Task: estimate the DFT-PBEsol result for randomly distributed substitutional Al on Si sites in TiSi2 in Fddd, #70 (2.9 per 100 lattice sites, or 4% of the Si sites).
Answer: N(EF) 0.41 states/(eV atom)

Q: What does r²SCAN on PBEsol geometries give for amorphous Ti60Al15O25 (melt-quenched) (remark: a learned potential made the glass)?
A: The electronic density of states at the Fermi energy is 0.69 states/(eV atom).

Task: estimate the DFT-r2SCAN result for a freestanding 0.62-nm-thick (110)-oriented thin film of CoSi in P213, #198 (12 atomic layers, both faces Si-terminated and cut 0.58 Å above the next Co/Si layer, with 3.7 H atoms/nm² adsorbed in an ordered layer on the top face) (remark: magnetic here, unlike the bulk, perhaps spuriously; functionals differ widely on its moments).
Answer: density of states at the Fermi energy per conductor atom 0.140 states/(eV atom)

Q: What does RPBE on rescaled PBEsol geometries give for a freestanding 1.21-nm-thick (100)-oriented thin film of Ni in Fm-3m, #225 (7 atomic layers)?
A: The N(EF) is 1.70 states/(eV atom).

Task: estimate the PBEsol + non-self-consistent spin-orbit coupling on rescaled r²SCAN geometries result for a freestanding 0.57-nm-thick (001)-oriented thin film of TaP in I41md, #109 (4 atomic layers, unlike faces with the top one Ta-terminated, with 9 N atoms/nm² adsorbed in an ordered layer on the top face).
Answer: density of states at the Fermi energy per conductor atom 0.939 states/(eV atom)

Q: What does PBEsol + non-self-consistent spin-orbit coupling on rescaled r²SCAN geometries give for a freestanding 3.03-nm-thick (10-10)-oriented thin film of WC in P-6m2, #187 (24 atomic layers, unlike faces with the top one C-terminated) (remark: functionals differ widely on its moments)?
A: The N(EF) is 0.242 states/(eV atom).

Q: What does r²SCAN on PBEsol geometries give for the amorphous phase of Co35Ta65 (melt-quenched, begun with parallel moments) (remark: this functional tends to overestimate metals' moments; a learned potential made the glass)?
A: The electronic density of states at the Fermi energy is 0.85 states/(eV atom).

Task: estimate the LDA on PBEsol geometries result for B atoms dispersed at random in the lattice interstices of Al2Cu in I4/mcm, #140 (2.9 per 100 lattice sites) (remark: the interstitials may not be on their most stable site).
Answer: N(EF) 0.30 states/(eV atom)